DFT results

crystal; space group; system; method; remark; result
CsAu₂As; #63; -; r²SCAN; -; cell volume per atom 33.5 Å³/atom
K5SrNa2Ag4As4; P1; close pair; GGA-PBEsol; doubtful; total magnetic moment per cell 0.040 Bohr magnetons
stibnite antimony trisulfide; #62; Ca dopant on a Sb site (3-fold site), 1 in 16; HSE06+D3(BJ); doubtful: it includes the strain energy of another functional's geometry; substitution energy E_sub -3.16 eV
(100) NbW₂Mo₄ surface; #69; 6.3 Å film; r²SCAN; -; "mean NN distance 2.560 Å; height difference between the highest and lowest nuclei in the film 4.838 Å; shortest interatomic distance d_min 2.496 Å"
Ti₄C₃S; #194; N dopant on a C site (site 2 of 2), 5.56% N; LDA; -; DOS within ~0.4 eV of E_F 0.306 states/eV per atom
Hf5MoN6; P-62m; (10-10) surface, 4.6 Å film; PBEsol+DMFT; -; "largest screened d-shell local moment in the paramagnetic phase 0.224 Bohr magnetons; largest unscreened (instantaneous) d-shell local moment 1.717 Bohr magnetons; quasiparticle mass enhancement 1/Z 1.051"
Ga₂Al₂P₃As; #6; neutral As vacancy, 32-atom cell, from the pure elements; HSE; doubtful: it includes the strain energy of another functional's geometry; defect formation enthalpy ΔH_f 4.07 eV
Li7Mg5Ni4Ag2; Cm; -; r²SCAN; -; cell volume per atom 15.1 Å³/atom